a mean-field microkinetic model on RPBE//rev-vdW-DF2 (worse than guessing on published processes) run on thermal ALD of Mo on Mo(321) from Mo(CO)6, then O3, then H2, doses: 10 Pa for 2 s then 100 Pa for 10 s then 100 Pa for 10 s, with 5 s purges (remark: this model missed its lab check; every site acts as a step edge in the model; the model has no sink for the precursor's carbon, so any that stays limits growth; saturation is unsure, as dense layers rebuild the surface; unlimited, CVD-like growth from an endless supply of gas, with solid Mo2C favoured) finished: net Mo growth per cycle (400 °C) = 15000 atoms/nm²
a mean-field microkinetic model on RPBE//rev-vdW-DF2 (worse than guessing on published processes) run on thermal ALD of MoSi2 on Si-terminated tetragonal MoSi2(112) from MoCl4, then SiH3N(CH3)2, doses: 10 Pa for 2 s then 100 Pa for 10 s, with 5 s purges (remark: this model missed its lab check; some by-products' volatility is assumed; saturation is unsure, as dense layers rebuild the surface; no growth of MoSi2; that may be false, as this functional puts deposition too far uphill) finished: net Mo growth per cycle (300 °C) = -0.016 atoms/nm², net Si growth per cycle (300 °C) = -0.032 atoms/nm²
a mean-field microkinetic model on r2SCAN+rVV10//rev-vdW-DF2 (worse than guessing on published processes) run on thermal ALD of Mo3Si on Si-terminated Mo3Si(110) from MoI4, then SiCl4, then H2, doses: 10 Pa for 2 s then 100 Pa for 10 s then 100 Pa for 10 s, with 5 s purges (remark: this model missed its lab check; growth from the precursor alone may be false; self-limited growth) finished: net Mo growth per cycle (200 °C) = 0.16 atoms/nm², net Si growth per cycle (200 °C) = 0.054 atoms/nm²